Calculated properties

PBE run on ordered CuTe0.5Se0.5 (space group P-6m2) finished: atomic volume = 19 Å3/atom
PET-OMat-S (machine-learned potential) run on ZnNiW6 (space group Pm-3) (remark: without LO-TO splitting) finished: highest phonon wavenumber at q = 0 (without LO–TO splitting) = 245 cm-1